DFT results

compound, symmetry, case, method, remark, result
CsKPbF6, #156, -, vdW-DF3-opt2, -, frequency of the highest optical mode at Γ in the computed cell 477.2 1/cm
MgAs2, #33, -, DFT-r2SCAN, -, frequency of the highest optical mode at Γ in the computed cell 314.5 1/cm
Y2ZrN3, #12, -, MACE-MPA-0 (machine-learned potential), -, frequency of the highest optical mode at Γ in the computed cell 530.9 1/cm
NaZnCdAlSe3S, #1, -, DFT-r2SCAN, -, frequency of the highest optical mode at Γ in the computed cell 422.9 1/cm; excess enthalpy over a mechanical mixture of Cm NaCd2AlSe3S and Cm NaZn2AlSe3S -4.477 meV atom⁻¹
Rb2NbSeBr3Cl2, #42, -, DFT-PBEsol, -, frequency of the highest optical mode at Γ in the computed cell 336.4 1/cm; excess enthalpy over a mechanical mixture of I4mm Rb2NbSeCl5 and I4mm Rb2NbSeBr5 -1.418 meV atom⁻¹
CrGaNbVO8, #8, -, DFT-r2SCAN, -, frequency of the highest optical mode at Γ in the computed cell 928.2 1/cm; largest atomic spin magnetic moment 2.489 μB; excess enthalpy over a mechanical mixture of C2/m CrGaV2O8 and C2/m CrGaNb2O8 9.367 meV atom⁻¹
strontium dicarbide-II, #15, -, DFT-r2SCAN, -, frequency of the highest optical mode at Γ in the computed cell 1917 1/cm
Nb2NiAl3, R-3m, -, PET-OMat-S (machine-learned potential), -, frequency of the highest optical mode at Γ in the computed cell 517.4 1/cm
HfPtS3Se, #156, -, r²SCAN+D3(BJ), -, frequency of the highest optical mode at Γ in the computed cell 339.7 1/cm
Mg5CdS6, Cm, -, CHGNet 0.3.0 (machine-learned potential), -, frequency of the highest optical mode at Γ in the computed cell 276.3 1/cm; excess enthalpy over a mechanical mixture of F-43m CdS and F-43m MgS 4.316 meV atom⁻¹
c-boron arsenide, -, -, DFT-PBEsol, -, frequency of the highest optical mode at Γ in the computed cell 692.6 1/cm
TaNbO2I4, #8, -, HSE06+D3, -, frequency of the highest optical mode at Γ in the computed cell 398.4 1/cm
LiCuS, Cmcm, -, PET-OMat-S+D3(BJ) (machine-learned potential), -, frequency of the highest optical mode at Γ in the computed cell 385.0 1/cm
KRbBr2F2, #107, -, DFT-r2SCAN, -, frequency of the highest optical mode at Γ in the computed cell 296.3 1/cm
Tl2MnSnSe4, #121, with the lattice vectors of Tl2MnSnTe4, DFT-r2SCAN, -, frequency of the highest optical mode at Γ in the computed cell 232.8 1/cm
CaSrF2, C2/m, -, PET-MAD-S 1.6 (machine-learned potential), -, frequency of the highest optical mode at Γ in the computed cell 333.9 1/cm
LaInGaAl2, #63, -, BEEF-vdW, doubtful: the differences between the cells may be largely numerical noise or rounding, frequency of the highest optical mode at Γ in the computed cell 291.1 1/cm
Al4N3P, #8, -, DFT-PBEsol, -, frequency of the highest optical mode at Γ in the computed cell 640.1 1/cm
Lu3Cu2AgO6, C2/m, -, DFT-HSE06, -, frequency of the highest optical mode at Γ in the computed cell 659.6 1/cm; excess enthalpy over a mechanical mixture of R-3m LuCuO2 and R-3m LuAgO2 13.70 meV atom⁻¹
AgCNTe, Cm, -, DFT-r2SCAN, -, frequency of the highest optical mode at Γ in the computed cell 2201 1/cm
Rb2ZrClI5, #107, -, DFT-r2SCAN, -, frequency of the highest optical mode at Γ in the computed cell 310.1 1/cm
PdPt2TeS5, #8, -, r²SCAN+D3(BJ), -, frequency of the highest optical mode at Γ in the computed cell 355.9 1/cm; excess enthalpy over a mechanical mixture of Cm Pt3TeS5 and Cm Pd3TeS5 -6.152 meV atom⁻¹
InPbSb, P3m1, -, DFT-PBEsol, -, frequency of the highest optical mode at Γ in the computed cell 126.7 1/cm
Ag4Br3I, #221, -, DFT-r2SCAN, -, frequency of the highest optical mode at Γ in the computed cell 124.6 1/cm